Computed values

r²SCAN+D4 gives BiTeCl in P63mc, No. 186 (orbitals: Bi Cl Te) a Te p-projected share of the lowest unoccupied states of the isolated monolayer of 11 %.